Computed values

zinc oxide (ZnO), iridium at the zinc position, charge +1, spin 1, about Cs symmetry, nucleus: Ir with 5 O at 2.01 to 2.14 Å, part of the defect and with the most spin
functional: DD-PBE0 on HSE06 geometries
remark: transition-metal guests' couplings missed their lab check; much of the isotropic part may be the PAW potential's error; the PAW potential made test molecules' isotropic parts too large; the orbital term is left out, and may be large; the isotropic part lacks core polarization
isotropic ¹⁹³Ir hyperfine coupling a: -50.8 MHz

corundum (alumina), iridium interstitial, charge -2, spin 1/2, about C1 symmetry, nucleus: Ir with 4 Al at 2.21 to 2.53 Å and 4 O at 2.28 to 2.51 Å, part of the defect and with the most spin
functional: PBEsol on HSE06 geometries
remark: transition-metal guests' couplings missed their lab check; a lower, rearranged state exists; much of the isotropic part may be the PAW potential's error; the PAW potential made test molecules' isotropic parts too large; the orbital term is left out, and may be large; the isotropic part lacks core polarization
isotropic ¹⁹³Ir hyperfine coupling a: 555 MHz